Computed values

boron in-diffusion at Rh(100), 1.7 B atoms/nm², from the lowest-energy site within 2.15 Å below the surface to the lowest-energy site at a depth of 2.15–4.3 Å by rev-vdW-DF2 + harmonic transition-state theory (remark: not checked against measurements) -> log₁₀(k/s⁻¹) at 200 °C -6.9, log₁₀(k/s⁻¹) at 300 °C -3.4, log₁₀(k/s⁻¹) at 400 °C -0.9
a-Al3O3N, reaction Al-N + NH3 → Al-NH2 + H-N of one molecule with one Al-N bond, at one 1.88 Å bond picked for a low transition state and for a low product, with the attacked Al bonded to 4 O and 1 N, and the leaving N to 4 Al at angles of 89°, 109° and 110° to the bond by transition-state theory on r²SCAN+rVV10 (remark: not checked against measurements; a learned potential made the glass; other bonds change too; may be several orders of magnitude too high; the search is unsure in glasses with a metal; includes the molecule's move from another atom, where it may react more easily; the attacked bond doesn't fully break; no tunnelling or back reaction) -> log10 of the first-order rate constant in s⁻¹ at 25 °C for a molecule adjacent to the bond 0.5
out-diffusion of S toward the ferromagnetic Ni(100) surface, 1.8 S per nm², outward diffusion, most stable site at 2.15–4.3 Å depth to most stable site on the surface by rev-vdW-DF2 + harmonic transition-state theory (remark: not checked against measurements; a host atom moved far off its site; rough, as the saddle is mainly a motion of other atoms; the saddle leads to a state with a displaced host atom; almost no barrier, so only a formal rate) -> log₁₀(k/s⁻¹) at 200 °C 12.8, log₁₀(k/s⁻¹) at 300 °C 12.8, log₁₀(k/s⁻¹) at 400 °C 12.9
diffusion of subsurface H toward the Ti(0001) surface, H_sub → H_ads without quantum tunneling, 1.9 atoms nm⁻², minimum-energy sites, subsurface site taken within the first 2.15 Å by rev-vdW-DF2 + harmonic transition-state theory (remark: this method missed its lab check; magnetic, but relaxed without spin) -> log₁₀(k/s⁻¹) at 200 °C 9.3, log₁₀(k/s⁻¹) at 300 °C 10.0, log₁₀(k/s⁻¹) at 400 °C 10.4